Computed values

Within ωB97M-V/SMD//B3LYP-D4, the aqueous GeF3-SnH3 + HF reaction (Ge–Sn cleavage, GeSn cluster model) (3 extra explicit H2O, [etchant] = 1 M, second alternative to the lowest path found, associative) (remark: this method missed its lab check) is found to have a largest free energy barrier at 25 °C measured from the reactants or any preceding minimum of 192.3 kJ mol⁻¹.
Within PBEsol ΔSCF on r2SCAN+rVV10 geometries, a surface Hf atom (bonded to 6 O, and to O of the adsorbate; 1.6 Å below the adsorbate-free surface's top heavy atom) beside the adsorbed product of the step O-Hf(C5H5)(NMe2)2* + H2O → O-Hf(C5H5)(NMe2)(OH)* + HNMe2 (earlier: HfCp(NMe2)3 binds at O-H and loses NMe2 as HNMe2) on OH-terminated m-HfO2(-111) (terminal OH: 2.3 nm⁻², bridging OH: 2.3 nm⁻²) (surface coverage 0.76 nm⁻²) (remark: its lab check passed, but had no case like this; the product may have lower forms; less sure for a transition metal in a compound) is found to have a hafnium 4f7/2 core-electron binding energy shift (ΔCEBE) from the same level in the substrate of 0.16 eV.
Within harmonic transition-state theory on optB88-vdW//rev-vdW-DF2, the MoOCl4* + SiH3* → MoOCl3* + SiH3Cl* step on the (110) surface of Mo5Si3 with Si termination (remark: the same calculation in rev-vdW-DF2 missed its lab check on barriers; further bonds break past the saddle) is found to have a log10(kf/s⁻¹) at 200 °C, per site at unit coverages of -2.9, a log10(kf/s⁻¹) at 300 °C, per site at unit coverages of -0.1 and a log10(kf/s⁻¹) at 400 °C, per site at unit coverages of 2.0.
Within a mean-field microkinetic model on rev-vdW-DF2 (worse than guessing on published processes), thermal ALD of TiAl on Al-terminated γ-TiAl(110) from TiF4, then AlI3, then H2 (doses: 10 Pa for 2 s then 100 Pa for 10 s then 100 Pa for 10 s, with 5 s purges) (remark: this model missed its lab check; saturation is unsure, as dense layers rebuild the surface; no growth of TiAl; that may be false, as this functional puts deposition too far uphill; the amount may depend on the film's assumed reach) is found to have a net Al GPC at 200 °C of 0.00 atoms/nm² and a net Ti GPC at 200 °C of 0.00 atoms/nm².
An O atom (bonded to 2 In, 1 Ga and 1 Zn; 3.35 Å from the defect) at an O vacancy (charge 0; the missing O was bonded to 2 In and 2 Zn; nearest metals Zn at 1.7 Å, In at 1.7 Å, In at 2.3 Å, Zn at 3.0 Å and Ga at 3.5 Å) in amorphous oxide with a metal composition of In:Ga:Zn = 1:1:2 was studied in LAK on r2SCAN geometries (remark: such values missed their lab check; a learned potential made the glass; the structure isn't a minimum in HSE06), where its ¹⁷O NMR quadrupolar coupling parameter C_Q equals -1.67 MHz.
An O atom (bonded to 2 In and 1 Ga at 2.00 to 2.09 Å) in amorphous oxide with a metal composition of In:Ga:Zn = 5:1:3 (pristine structure from quench run 4) was studied in r2SCAN meta-GGA (remark: such values missed their lab check; a learned potential made the glass), where its ¹⁷O NMR quadrupolar coupling parameter C_Q equals 3.16 MHz and its asymmetry parameter η of the electric field gradient tensor equals 0.70.
Within PBEsol on rescaled r2SCAN geometries, an isolated 2.36 nm thick (111) slab of scandium trialuminide (Al3Sc) (Pm-3m, No. 221) (10 monolayers) (remark: this method missed its lab check on elements' work functions) is found to have a WF of 4.36 eV.
the Ne–W pair (neutral atoms, isolated) (state: lowest found, energy reference: free atoms) was studied in scalar-relativistic PBE0 (remark: not checked against measurements), where its interaction energy at a separation of 0.6 Å equals 586.4 eV and its interaction energy at a separation of 0.7 Å equals 330.4 eV.
Within r2SCAN+rVV10, a Ti atom (in C6H18N3Ti; bonded to 3 N, and to Si of the surface) of the adsorbed product of the step Si-H* + Ti(NMe2)4 → Si-Ti(NMe2)3* + HNMe2 on hydrogen-passivated Si(100)-2×1 surface with a single H on every dimer atom (surface coverage 0.85 nm⁻²) (remark: the product may have lower forms) is found to have a length of the shortest titanium–nitrogen bond of 1.87 Å, a d_max(Ti–N) of 1.88 Å, a Ti–Si bond length to the surface of 2.69 Å and a vertical distance above the highest heavy atom of the adsorbate-free surface of 2.8 Å.
Within HSE06 hybrid DFT, the point defect Gd_{Hf} in ordered Hf0.5Zr0.5O2 (P-1, No. 2) (ordered structure, atoms exchanged with the bulk elements) (remark: a hybrid suits this metal reservoir poorly; the guest's 4f shell is frozen; not checked against measurements) is found to have a formation energy with the Fermi level at midgap of 1.45 eV, a lowest-formation-energy charge state at midgap of -1 e and a charge-state -1 formation energy (EF at the VB maximum) of 4.17 eV.
polar o-Hf0.5Zr0.5O2 with 6.25% of the cations replaced by Y and 1.56% of the O sites left vacant as compensation (one Hf15Zr15Y2O63 quasi-random supercell as a single-domain (111) film, equibiaxial strain of +3%, Voigt axes set with 1 on the long axis and 3 on the polarization vector counted from the fluorite structure) was studied in r2SCAN meta-GGA (remark: not checked against measurements; the polar phase is strongly distorted), where its piezoelectric strain coefficient d33,f of a clamped thin film, normal to the film plane equals 2.66 pm/V.
Within LAK on r2SCAN geometries, a Ga atom (bonded to 5 O at 1.89 to 2.02 Å) in amorphous InGaZnO4 (cooled at 3 K/ps) (defect-free, quenched sample 8) (remark: such values missed their lab check; a learned potential made the glass) is found to have a ⁷¹Ga quadrupolar coupling constant C_Q of 12.0 MHz.
a layer of adsorbed N(CH3)2 on Mo/Si-terminated tetragonal MoSi2(110) (in-plane cell area 1.25 nm²) was studied in RPBE//rev-vdW-DF2 (remark: not checked against measurements; the surface itself rearranges; a forced packing, past saturation), where its average formation energy per adsorbate at a coverage of 7.2 nm⁻², relative to gas-phase CH4, NH3 and H2 equals 4.23 eV.
Within ωB97M-V//ωB97X-D3(BJ), the process OsH2(g) + e⁻ → OsH(g) + H⁺(g) + 2e⁻ (remark: not checked against measurements) is found to have a 0 K thermochemical threshold energy of 16.17 eV.
Within PBE0-D3(BJ)//ωB97X-D3(BJ), the dissociative attachment process e + AlFBr2 → F + AlBr2⁻ in the gas phase (remark: not checked against measurements) is found to have a 0 K thermochemical threshold energy of 3.87 eV.
rutile-structured TiO2 with 2 yttrium substituted for titanium and 2 interstitially incorporated hydrogen per 8 formula units (lowest arrangement found, stress-free, space group Ima2, the ideal rutile cell's axes a ≤ b) was studied in DFT (PBEsol) (remark: the same calculation in r2SCAN+rVV10 missed its lab check; undoped rutile TiO2 comes out much too soft), where its soft-mode frequency (E ∥ a) equals 218 cm^-1, its ω_soft (E ∥ b) equals 218 cm^-1, its soft-mode frequency (E ∥ c) equals 130 cm^-1, its Δε_soft/ε_ion along a equals 0.54, its fraction of the b-axis ionic permittivity due to the soft mode equals 0.54 and its soft-mode fraction of the ionic dielectric tensor component ε_ion,cc equals 0.33.